Computed values

With PET-OMat-S (machine-learned potential), we obtain for Pt8Pd (I4/mmm) a lowest optical phonon at the zone centre (negative if imaginary) of 93.61 cm⁻¹.

With HISS, we obtain for LiY2AuO2Te2 (P-4m2) a lowest optical phonon at the zone centre (negative if imaginary) of 35.26 cm⁻¹.

With GGA-PBEsol, we obtain for tetragonal VW₂Si₂ (No. 127) a lowest optical phonon at the zone centre (negative if imaginary) of 56.78 cm⁻¹, a resistivity from phonons at 300 K (in the basal plane) of 73.37 μΩ cm, a resistivity from phonons at 300 K (along c) of 109.6 μΩ cm, an electron-phonon coupling constant λ of 1.122 and an electrons' mean free path at 300 K of 1.594 nm.

Calculations on RbKBr2F2 (Cmcm) with r²SCAN yield a lowest optical phonon at the zone centre (negative if imaginary) of 40.37 cm⁻¹, a mean electronic relative permittivity of 2.678 and a long-wavelength refractive index (mean over directions) of 1.637.